Computed values

At the PET-OMAD-S+D3(BJ) (machine-learned potential) level, Bi2Sb2STe3Se2 (Pm) shows a G<sub>H</sub> of 18.86 GPa, a polycrystalline Young's modulus (Hill) of 48.73 GPa, a highest Γ-point phonon frequency of the simulation cell of 224.9 cm⁻¹ and a mixing enthalpy with respect to Pm Bi<sub>2</sub>Sb<sub>2</sub>STe<sub>5</sub> and Pm Bi<sub>2</sub>Sb<sub>2</sub>SSe<sub>5</sub> of 5.899 meV atom⁻¹.